formula & symmetry & case & functional & remark & result & experimental value \\
\hline
Ag6SbAsO8 & P23 & - & SevenNet-0 (machine-learned potential) & - & volume 15.6 Å3/atom & - \\
PdAu & No. 129 & - & DFT-PBE & - & unit-cell parameter a 2.862 Å; unit-cell edge length c 8.103 Å & - \\
Cd3Hg2S4Se & No. 160 & - & Stillinger-Weber (force field) & - & bulk modulus B 62 GPa & - \\
Ni3Sn2Sb2 (0 0 1) surface & No. 12 & film thickness 10.4 Å & SevenNet-0 (machine-learned potential) & - & surface formation energy 0.48 J m-2 & - \\
NbWS3Se & No. 8 & free-standing 2D crystal, 1 ML & DFT (LDA) & doubtful & electron work function 5.86 eV & - \\
GaAl2P3 (0 1 0) surface & No. 44 & film thickness 5.8 Å & DFT-PBE & - & EA 4.91 eV & - \\
MgNi2Ga & Fm-3m & (110) surface, 6.2 Å film & DFT-PBEsol & - & electron work function 4.37 eV & - \\
ZrTiN2 (11-20) surface & No. 187 & film thickness 6.1 Å & PET-MAD-S 1.6 (machine-learned potential) & - & surface formation energy 2.55 J m-2 & - \\
CoNiAl2 (0 1 0) surface & No. 26 & film thickness 14.8 Å & DFT-PBEsol & - & mean density of states in a window of roughly ±0.2 eV centred on EF 0.583 states/eV per atom & - \\
AlGaB4N6 & No. 6 & substitutional germanium on the boron site (site 1 of 4), substituted fraction x = 1/8 & DFT-PBEsol & doubtful & total magnetization of the cell 0.440 μB; largest on-site spin moment 0.036 μB & - \\
L12 MnNi3 & No. 221 & - & DFT (LDA) & - & mean density of states in a window of roughly ±0.2 eV centred on EF 1.303 states/eV per atom; ⟨vF⟩ 2.110 10⁵ m/s; electron spin polarization in an energy window around EF 22.59 %; largest on-site spin moment 2.773 μB & ordered moment = 3.15 μB (for Mn, atomically ordered alloy, approximate value) \\
ZrTiGeSi3 & No. 5 & - & PET-OMat-S (machine-learned potential) & - & volume 16.0 Å3/atom & - \\
TiS3 & No. 11 & free-standing 2D crystal, 2-layer stack & HSEsol & - & ionization potential 5.88 eV & - \\
ZnSe & No. 119 & neutral zinc monovacancy, (001)-oriented, in-plane biaxial strain of -1%, supercell size 32 atoms & revPBE+D3(BJ) & doubtful: the moment doesn't fit the electron count, so bands are partly filled on this k-mesh & total magnetization of the cell 0.738 μB; largest on-site spin moment 0.117 μB & - \\
PdNiGe2 & No. 26 & - & MACE-MPA-0 (machine-learned potential) & - & E_f -0.37 eV per atom & - \\
ScGa3C3 (11-20) surface & No. 187 & film thickness 6.9 Å & DFT (r2SCAN) & - & calculated VBM–CBM gap 0.50 eV & - \\
L12 FeNi3 & Pm-3m & (111) surface, 8.1 Å film & MEAM (force field) & - & surface formation energy 1.92 J m-2 & - \\
SrCu2O2 & No. 70 & substitutional silver on the strontium site, substituted fraction x = 1/6 & DFT-PBE & - & largest on-site spin moment 0.088 μB & - \\
Co3Fe (1 1 1) surface & No. 221 & film thickness 4.0 Å & LDA (VWN) & doubtful: it includes the strain energy of another functional's geometry & surface formation energy 2.74 J m-2 & - \\
TaW3Si8 & No. 69 & substitutional aluminum on the silicon site (next to 5 Si and 5 W), substituted fraction x = 1/16 & DFT (r2SCAN) & - & substitution energy E_sub 0.17 eV & - \\
CdSnMoO6 & P312 & (11-20) surface, 10.7 Å film & revTPSS & - & EA 5.40 eV & - \\
LiCa4B3N6 & No. 229 & - & DFT-PBEsol & - & E_f -1.21 eV per atom & - \\
Ag10SbPS8 & No. 8 & - & DFT (r2SCAN) & - & E_f -0.18 eV per atom & - \\
VMoN2 (10-10) surface & No. 164 & film thickness 4.8 Å & DFT (LDA) & - & electron work function 4.94 eV & - \\
PdSeS & P21/c & (010) surface, 11.5 Å film & DFT-PBEsol & - & mean NN distance 2.266 Å; distance between the top and bottom atomic planes of the slab 10.58 Å; shortest interatomic distance 2.080 Å & - \\
orthorhombic Sb2Se3 & - & free-standing 2D crystal, 1 ML & rev-vdW-DF2 & - & me* 0.14 mₑ & - \\
YScTa2O8 & P1 & - & DFT (r2SCAN) & doubtful: it includes the strain energy of another functional's geometry & excess enthalpy over a mechanical mixture of P21 YTaO4 and P21 ScTaO4 8.400 meV per atom & - \\
Sn2PbSi2Ge5 & No. 5 & - & MACE-MPA-0 (machine-learned potential) & - & bulk modulus B 49 GPa & - \\
MAX-phase Ta2GaC (11-20) surface & - & film thickness 7.7 Å & DFT-PBEsol & - & electron work function 3.95 eV & - \\
Ga3AlN4 & No. 156 & - & PET-OMAD-S (machine-learned potential) & - & E_f -0.83 eV per atom & - \\
Ag2O3 & No. 43 & neutral oxygen monovacancy (2-fold site), calculated in a cell of 30 atoms & DFT-PBE & - & average outward displacement of the defect's nearest neighbors -0.132 Å; largest displacement magnitude among host-lattice atoms 0.159 Å & - \\
Na2Li2Ta3NbO12 & No. 146 & - & r²SCAN+D3(BJ) & - & E_f -2.89 eV per atom & - \\